Computed values

formula & space group & method & remark & energy of mixing ΔE$_{mix}$ (reference states: Ta$_{2}$Se$_{3}$S and Ta$_{2}$Te$_{3}$S, both in space group P3m1) [meV/atom] \\
\hline
Ta$_{2}$TeSe$_{2}$S & P3m1, #156 & LDA & doubtful: it includes the strain energy of another functional's geometry & 11.01 \\